First-principles data

With r2SCAN, we obtain for cleavage along the (001) plane of NbAl3 (I4/mmm) (D022 structure, cut between atomic planes 2.14 Å apart, with Al outermost on one side and Nb and Al on the other) (remark: not checked against measurements; may depend on the slab's thickness) a Griffith work of fracture after relaxation in a 1×1 in-plane cell (both fracture surfaces together) of 4.52 J/m².

With r2SCAN, we obtain for Si segregant at the Σ11 (113)[1-10] STGB in fcc Ir (one solute per 0.86 nm² of boundary area) (remark: only its sign was checked against measurements) a Rice-Wang change in cleavage work per impurity atom (negative when embrittling), impurity left in place on cleavage of -0.83 eV and a change in work of separation per unit area (solute left in its as-cleaved position) of -0.15 J/m².

With rev-vdW-DF2, we obtain for Ru* on Ru(0001) in the presence of 5.9 preadsorbed P* per nm² (periodic surface cell of 1.02 square nanometres) (remark: the surface itself rearranges) a minimum bond length from adsorbed-species ruthenium to surface phosphorus of 2.25 angstrom and a d_min(Ru_ads-Ru_surf) of 2.59 angstrom.

Calculations on the reaction NH3* + I* → NH2* + HI* on Al/Rh-terminated RhAl(110) with rev-vdW-DF2 (remark: this method missed its lab check) yield an E_act vs. separately adsorbed reactants of 1.78 eV.

With r²SCAN+rVV10, we obtain for O3(ads) on bare α-phase MoO3(010) (molecularly adsorbed at 0.77 per nm²) an E_ads (negative for stable adsorption) of -0.26 eV.

Calculations on the decomposition of surface-bound SiCl2N(CH3)2 to surface-bound N(CH3)2 and SiCl2 on silicon-terminated NbSi2(10-12) with rev-vdW-DF2 yield a N-Si bond length in the transition state (breaking bond) of 3.04 angstrom, a ν_imag of the transition state (magnitude, slab frozen) of 45 1/cm, a q_ads(TS), net Bader charge of -0.90 e and a zero-point energy correction to the forward activation energy of -0.06 eV.

With ωB97M-V//ωB97X-D3(BJ), we obtain for the reactant complex of the gas-phase ligand exchange RhCp(CO)2 + Al(CH3)3 → Rh(CH3)(CO)2 + Al(CH3)2Cp (multiplicity = 1) (remark: not checked against measurements) a relative enthalpy at 298 K (vs. separated reactants) of -55.8 kJ mol⁻¹.

With transition-state theory on ωB97M-V//r²SCAN+rVV10, we obtain for trimethylgallium adsorbed on amorphous HfO2 with 6.7 OH per nm² (1.19 nm² cell, gas at 10 Pa) (remark: not checked against measurements; one patch of a glass that a learned potential made) a common logarithm of the fraction of sites occupied by the intact molecule at equilibrium at 250 °C, disregarding reactions of -3.8.

Calculations on vanadium on a lattice site in C (Fd-3m) with r²SCAN with HSE06 band edges (remark: this method missed its lab check on levels) yield a no-phonon line energy for hole trapping by the defect in charge state -1 of 3.09 eV, a Franck–Condon relaxation energy on hole trapping by the -1 charge state of 0.06 eV and an emission linewidth at 300 K for hole capture by the -1 charge state of 0.13 eV.

With LDA, we obtain for charge-compensated Gd-doped tetragonal HfO2 (P42/nmc) with Gd on 6.25% of cation sites and vacancies on 1.56% of O sites (epitaxially strained to the (111) plane of the polar phase at +2% biaxial strain, in its own lowest-energy orientation, single Hf30Gd2O63 SQS) (remark: not checked against measurements; the tetragonal cell is distorted, and is tetragonal only on average) an ε∞ (mean) of 5.09.

With LAK on r²SCAN geometries, we obtain for an O atom (bonded to 2 In and 1 Zn at 1.95 to 2.15 Å) in amorphous In-Ga-Zn oxide (In:Ga:Zn = 2:2:1) (defect-free, quenched sample 7) (remark: such values missed their lab check; a learned potential made the glass) a ¹⁷O C_Q of 5.76 MHz.

With CCSD(T)//ωB97X-D3(BJ), we obtain for the gas-phase dissociative electron attachment e⁻ + FeF2(CO) → FeF(CO)⁻ + F (remark: not checked against measurements) a reaction threshold energy from thermochemistry at 0 K of 3.49 eV.

With ωB97M-V without VV10//ωB97X-D3(BJ), we obtain for gaseous Pt(O2CH) (name: (formato)platinum) (remark: not checked against measurements) an α_iso (static, electronic) of 7.37 Å^3.

With transition-state theory on PBEsol with r²SCAN+rVV10's prefactor, we obtain for a single Cu adatom at a B-type step on Cu(111) with Ag in every other edge site (remark: the same calculation in r2SCAN+rVV10 missed its lab check on barriers; the adatom is metastable, as it's lower once it enters or rearranges the surface; the added element's arrangement is assumed; only a scale, as the barrier is under 3 kT) an on-terrace surface-diffusion hopping rate per path at 25 °C of 1.3e+11 s⁻¹, an on-terrace surface-diffusion hopping rate per path at 100 °C of 2.2e+11 s⁻¹, an on-terrace surface-diffusion hopping rate per path at 250 °C of 4.2e+11 s⁻¹ and an on-terrace surface-diffusion hopping rate per path at 400 °C of 5.9e+11 s⁻¹.

With r2SCAN, we obtain for an O atom (bonded to 1 In and 2 Ga at 1.89 to 2.28 Å) in amorphous-phase InGaZnO4 (quenched structure 5, no defects) (remark: such values missed their lab check; a learned potential made the glass) a ¹⁷O C_Q of 3.62 MHz and an asymmetry parameter η of the electric field gradient tensor of 0.38.

Calculations on surface-bound SiH2I on (10-11)-oriented hexagonal MoSi2 with silicon termination with RPBE//rev-vdW-DF2 (remark: the same calculation in rev-vdW-DF2 missed its lab check; the surface itself rearranges; some starts fell apart, so it may be short-lived) yield a ΔEf (vs. SiH4(g), HI(g), H2(g)) of -0.85 eV.

With r²SCAN ΔSCF, we obtain for an O atom (neighbours In at 2.02 Å (which has 4 O), In at 2.06 Å (5 O), In at 2.16 Å (6 O)) in a-InGaO (In:Ga = 1:1) (quenched structure 1, no defects) (remark: not checked against measurements; a learned potential made the glass) an O 1s core-level binding energy shift relative to the O average in the defect-free film of -0.37 eV.

With rev-vdW-DF2, we obtain for isolated Ca atom on a suspended pristine 1H-TaS2 monolayer (at its adsorption site) (remark: the same calculation in r2SCAN+rVV10 missed its lab check) a normal distance to the central plane of the 2D layer of 3.17 angstrom.

Calculations on the isolated neutral O–Au diatomic system (lowest electronic state found, relative to the separated-atom limit) with scalar-relativistic PBE0 (remark: not checked against measurements) yield a pair potential V(r) at r = 0.5 Å of 962.4 eV, a pair potential V(r) at r = 0.6 Å of 524.6 eV, a pair potential V(r) at r = 0.7 Å of 294.9 eV, a pair potential V(r) at r = 0.8 Å of 171.5 eV, a pair potential V(r) at r = 0.9 Å of 101.9 eV and a pair potential V(r) at r = 1 Å of 60.50 eV.

With r²SCAN-D4//ωB97X-D3(BJ), we obtain for gaseous ZrF4(PMe3) (name: tetrafluoro(trimethylphosphine)zirconium) (remark: not checked against measurements; the ion is at best metastable; a dipole-bound anion wouldn't show in this basis) an adiabatic electron affinity (AEA) of 0.04 eV.

Calculations on molybdenum diffusion via vacancies in Ta4N3 (I4/mmm) (ordered-alloy cell, substitutional defect at Ta as a complex with a Ta monovacancy) with r2SCAN (remark: not checked against measurements; activation energies built on it missed their lab check) yield a migration barrier within the (001) plane of 4.67 eV, an upper bound on the migration barrier for three-dimensional diffusion of 5.00 eV and an energy of the highest solute–vacancy exchange transition state above the lowest-energy solute–vacancy pair of 3.22 eV.

Calculations on random substitution of nitrogen by oxygen in ZrN (Fm-3m) (N-site fraction 12%, overall site fraction 5.8/100) with r²SCAN on PBEsol geometries yield an approx. Zr share of PDOS(EF) of 83 %, an approx. N share of PDOS(EF) of 15 % and an approx. O share of PDOS(EF) of 2 %.

Calculations on the reaction Si-N + NH3 → Si-NH2 + H-N of one molecule with one Si-N bond in silicon-rich amorphous SiN:H containing 13 at.% hydrogen (modeled as Si52N56H16) (at one 1.75 Å bond picked for a low transition state, with the attacked Si bonded to 3 N and 1 Si, and the leaving N to 1 H and 2 Si at angles of 109° and 123° to the bond, with the molecule beside it, before it reacts) with r²SCAN+rVV10 (remark: the glass is a bond-switching model) yield an interatomic distance from the attacked Si center to the leaving-group N of 1.78 angstrom, a distance between the attacked Si and the N of the molecule of 2.00 angstrom, a distance between the N of the molecule and the transferred H of 1.02 angstrom and a distance between the leaving N and the transferred H of 2.74 angstrom.

Calculations on PtAl2 (Fm-3m) with RPBE + defect scattering theory (remark: not checked against measurements; spin-orbit coupling would change it) yield a specific residual resistivity of excess Pt present as Pt_i, per at.% at low concentration of 6.31 uOhm cm.